Simulation summary

* TaW6Al [P4/mmm], neutral Ta vacancy, 32-atom cell: r2SCAN average outward displacement of the defect's nearest neighbors -0.084 angstrom, greatest distance moved by any host atom 0.084 angstrom